DFT results

According to LDA, a (1 0 0)-oriented α-CdSO4 surface (slab thickness = 6.5 Å) (remark: doubtful: it includes the strain energy of another functional's geometry) has a surface energy of 0.55 J/m2.
According to PBEsol, a (11-20)-oriented ZnCdSSe surface (space group R3m) (slab thickness = 4.1 Å) has a surface energy of 0.34 J/m2.
According to revPBE+D3(BJ), a (11-20)-oriented AlGaP2 surface (space group P3m1) (slab thickness = 7.8 Å) (remark: doubtful: it includes the strain energy of another functional's geometry) has a surface energy of 1.09 J/m2.
According to PBE+U, a (0 1 0)-oriented VTaO5 surface (space group P21/m) (slab thickness = 3.7 Å) (remark: doubtful: it includes the strain energy of another functional's geometry) has a surface energy of 0.52 J/m2.
At the PBEsol level, a (11-20)-oriented In3As2Sb surface (space group P3m1) (slab thickness = 8.8 Å) shows a surface energy of 0.45 J/m2.
According to EAM (force field), a (1 0 0)-oriented MoW surface (space group Cmmm) (slab thickness = 9.5 Å) has a surface energy of 2.77 J/m2.
At the PBEsol level, a (0 0 1)-oriented ZnSrO2 surface (space group Pnma) (slab thickness = 5.6 Å) shows a surface energy of 0.89 J/m2.
According to PBE, a (1 1 0)-oriented NbTaTiC3 surface (space group I4mm) (slab thickness = 4.4 Å) has a surface energy of 1.72 J/m2.
According to r2SCAN+rVV10, a (1 1 0)-oriented GaP surface (slab thickness = 7.8 Å) has a surface energy of 1.04 J/m2. In experiments on it, the surface energy is 1.9 J/m² (zinc-blende, (110) face).
At the PET-OMat-S (machine-learned potential) level, a (1 0 0)-oriented RhRu5 surface (space group C2/m) (slab thickness = 13.1 Å) shows a surface energy of 2.51 J/m2.
At the PET-OMAD-S (machine-learned potential) level, the (11-20) surface of InAl3N4 (space group P3m1) (4.8 Å film) shows a surface energy of 1.92 J/m2.
At the PBEsol+D3(BJ) level, a (1 1 0)-oriented antifluorite Be2B surface (slab thickness = 9.7 Å) (remark: doubtful: it includes the strain energy of another functional's geometry) shows a surface energy of 2.79 J/m2.
According to PBEsol+D3(BJ), the (100) surface of KCuS2 (space group Cmcm) (10.8 Å film) (remark: doubtful: it includes the strain energy of another functional's geometry) has a surface energy of 0.41 J/m2.
According to LDA, a (0 1 0)-oriented NiPtSi2 surface (space group Pmc21) (slab thickness = 11.5 Å) has a surface energy of 2.45 J/m2.
According to PET-OMat-S (machine-learned potential), a (0 1 0)-oriented WHfN2O2 surface (space group Pc) (slab thickness = 10.1 Å) has a surface energy of 0.62 J/m2.
According to r2SCAN, the (100) surface of Hf6CN5 (space group C2/m) (13.5 Å film) has a surface energy of 1.53 J/m2.